{"formula": "amorphous InGaZnO4 (cooled at 270 K/ps)", "case": "In atom (with a share of the trapped electrons; neighbours O at 2.19, 2.21, 2.22, 2.34 and 2.52 Å; nearest metal In at 2.66 Å; 4.64 Å from the defect) at an O vacancy holding one H (charge -1; as H on metal; the missing O was bonded to 1 In, 1 Ga and 1 Zn; nearest metals Zn at 1.5 Å, Ga at 2.0 Å, In at 2.8 Å, In at 3.2 Å and Ga at 3.3 Å)", "xc": "r²SCAN", "remark": "such values missed their lab check, which had only other elements; a learned potential made the glass; it may ionize in a larger cell; metals trap two of the electrons, and in HSE06 such forms are almost never as stable as charge +1", "¹¹⁵In nuclear quadrupole coupling constant (C_Q) [MHz]": -324, "EFG asymmetry parameter η": 0.79}